DFT results

At the r2SCAN level, rock-salt BaS in Fm-3m shows a lattice parameter a of 6.443 Å, a volumetric mass density of 4.207 g cm⁻³ and an average nearest-neighbor distance of 3.221 Å. Measurements on it find a = 6.39 Å (rock salt) and a density of 4.25 g/cm³ (given as specific gravity).